## Ga2SeS (space group P-3m1, #164), nanosheet, 2 layers thick
r2SCAN+D3(BJ) results
EA: 3.66 eV

## (010) Al2GaAsSb2 surface (space group Imm2, #44), 19.1-Å-thick slab
PBE0@PBE results
EA: 3.72 eV

## GaSb, (110) surface slab, ≈9 Å thick, Sb → As substitution at the outermost Sb sites
r2SCAN results
EA: 3.96 eV

## (0001) InScO3 surface (space group R-3, #148), 4.8-Å-thick slab
LDA results
EA: 3.78 eV

## (110) xenotime-type LuPO4 surface, 7.2-Å-thick slab
PBEsol results
EA: 2.96 eV

## (001) SiGe surface (space group Pmma, #51), H-passivated thin film, t = 5.5 Å
MS2 results
EA: 3.19 eV

## (001) alpha-cristobalite SiO2 surface (space group P41212, #92), 8.9-Å-thick slab
SCAN results
EA: 4.51 eV
experiment: SiO2 (amorphous): electron affinity 0.9 eV (300 K, approximate)

## GeSe, sheet
PBEsol results
EA: 3.48 eV

## (11-20) Al2NP surface (space group P3m1, #156), 5.2-Å-thick slab
revPBE results
EA: 3.80 eV

## SnZrS4 (space group P2/m, #10), nanosheet, 2 layers thick
revTPSS results
EA: 6.35 eV

## (110) B1 CaS surface, 10.0-Å-thick slab
PBE results
EA: 2.12 eV

## wurtzite AlN (space group P63mc), (11-20) surface, 6.3 Å film
vdW-DF-C09 results
EA: 3.20 eV
experiment: AlN (wurtzite, P63mc): electron affinity 1.9 eV (298 K)

## (010) Al3Ga2P2As3 surface (space group Cm, #8), 4.0-Å-thick slab
SCAN results
EA: 3.72 eV

## InP, (110) film, about 8 Å thick, with As for the outermost P
HSE06@PBE results
EA: 3.56 eV

## Ga2TeSe (space group P63mc), sheet, 3 layers
HSE06@PBE results
remark: doubtful
EA: 3.55 eV

## α-Ga2O3 (space group R-3c), (0001) surface, 6.7 Å film
r2SCAN results
EA: 3.57 eV
experiment: Ga2O3 (C2/m): electron affinity 4 eV